crystal & case & method & remark & core-level Mo 3d5/2 binding-energy shift (relative to Mo bonded to 4 N in gaseous Mo(NtBu)2(NMe2)2) [eV] \\
\hline
α-cristobalite SiO2(101) slab with single (Q3) silanols at a coverage of 4.9 nm⁻² & Mo atom (in C8H19MoN2S; bonded to 2 N and S, and to O of the surface) of the adsorbed product of the step O-Mo(NtBu)2(NMe2)* + H2S → O-Mo(NtBu)2(SH)* + HNMe2 (earlier: Mo(NtBu)2(NMe2)2 binds at O-H and loses NMe2 as HNMe2), θ = 0.61 nm⁻² & HSE06 ΔSCF on r²SCAN+rVV10 geometries & not checked against measurements; the product may have lower forms; less sure for a transition metal in a compound & 1.06 \\